Computed values

| Crystal | Symmetry | Case | Functional | Distance between S and its nearest neighbor As in the -2 charge state [angstrom] | off-center displacement of S (charge state -2) [angstrom] |
|---|---|---|---|---|---|
| arsenic selenide | No. 12 | S_Se defect, on the 4i site with 3 As neighbours at a mean 2.64 Å | r2SCAN+rVV10 | 2.32 | 0.28 |